* clean Ru(0001) relative to clean a-Al2O3, initial uptake of (1-ethyl-1,4-cyclohexadiene)(ethylbenzene)ruthenium with no inhibitor, precursor partial pressure 10 Pa: transition-state theory on rev-vdW-DF2//r²SCAN+rVV10 (no better than guessing on published processes) (remark: this method missed its lab check on sticking probabilities; first steps on ideal surfaces, not a film's selectivity; one patch of a glass that a learned potential made; the limits are for a further step that takes 1 s or no time; this approach missed its lab check on selectivity; uptake on Ru(0001) may be too high; uptake on bare Al2O3 is rough) lower bound on log10 of the Ru(0001)-to-bare-Al2O3 uptake rate ratio (150 °C) 0.0, lower bound on log10 of the Ru(0001)-to-bare-Al2O3 uptake rate ratio (250 °C) 0.0, upper-bound log10 uptake-rate ratio, Ru(0001) to bare Al2O3, at 150 °C 8.1, upper-bound log10 uptake-rate ratio, Ru(0001) to bare Al2O3, at 250 °C 7.2